First-principles data

| Compound | System | Theory | Remark | Site-to-site standard deviation of the initial-state indium 1s core-level shift [eV] | Most negative deviation of the initial-state indium 1s binding energy from its mean [eV] | Maximum ΔE_B(In 1s) (initial-state, relative to the atoms' mean) [eV] |
|---|---|---|---|---|---|---|
| amorphous oxide with a metal composition of In:Ga:Zn = 2:1:1 | 36 In atoms, defect-free, melt-quenched sample 5 | r²SCAN | not checked against measurements; a learned potential made the glass | 0.29 | -0.64 | 0.73 |
| In2O3 with an amorphous structure | 72 In atoms, defect-free, melt-quenched sample 1 | r²SCAN | not checked against measurements; a learned potential made the glass | 0.20 | -0.47 | 0.43 |
| amorphous oxide with a metal composition of In:Ga:Zn = 2:1:3 | 24 In atoms, defect-free, melt-quenched sample 1 | r²SCAN | not checked against measurements; a learned potential made the glass | 0.32 | -0.93 | 0.60 |
| amorphous oxide with a metal composition of In:Ga:Zn = 1:1:4 | 12 In atoms, defect-free, melt-quenched sample 1 | r²SCAN | not checked against measurements; a learned potential made the glass | 0.29 | -0.58 | 0.41 |
| amorphous oxide with a metal composition of In:Ga:Zn = 1:3:2 | 12 In atoms, defect-free, melt-quenched sample 2 | r²SCAN | not checked against measurements; a learned potential made the glass | 0.26 | -0.45 | 0.34 |